DFT results

| compound | space group | system | method | result |
|---|---|---|---|---|
| HfSi₃C₂Ge₂ | Pmm2 | - | r2SCAN meta-GGA | D(E) averaged from about 0.2 eV below to about 0.2 eV above EF 0.320 states/eV per atom |
| ordered Si₀.₅Ge₀.₅ | Pmna | -3% biaxial strain in the (001) plane | Tersoff (force field) | lowest optical phonon frequency at Γ (imaginary shown as negative) 118.6 cm-1 |